DFT results

- O solute at the Σ13(320)[001] symmetric tilt grain boundary of fcc Cu, boundary loaded with 1.45 solute atoms per nm²: DFT (r2SCAN) (remark: this method missed its lab check) strongest-binding-site segregation energy, relative to the most stable site in bulk Cu (negative if bound) -1.14 eV